DFT results

## Ca2Au4SnGe3 [P-4m2]
DFT-r2SCAN results
interband ε2 (0.5 eV): 79
interband ε2 (0.75 eV): 37
interband ε2 (1 eV): 26
interband ε2 (1.25 eV): 19
interband ε2 (1.5 eV): 13
interband ε2 (2 eV): 9.3

## Al₂GaRh [Cmcm, no. 63]
DFT-r2SCAN results
interband ε2 (0.5 eV): 34
interband ε2 (0.75 eV): 22
interband ε2 (1 eV): 21
interband ε2 (1.25 eV): 27
interband ε2 (1.5 eV): 27
interband ε2 (2 eV): 22

## CuY₂Ge [Amm2, no. 38]
DFT-r2SCAN results
interband ε2 (0.5 eV): 38
interband ε2 (0.75 eV): 22
interband ε2 (1 eV): 22
interband ε2 (1.25 eV): 26
interband ε2 (1.5 eV): 16
interband ε2 (2 eV): 16

## PtZr₅ [Cm, no. 8]
DFT-r2SCAN results
interband ε2 (3 eV): 16
interband ε2 (5 eV): 8.8